Q: What does r2SCAN meta-GGA give for Al<sub>2</sub>CaP<sub>2</sub> in R-3m, #166?
A: The theoretical Kane energy parameter of the lowest vertical band-to-band transition is 0.40 eV.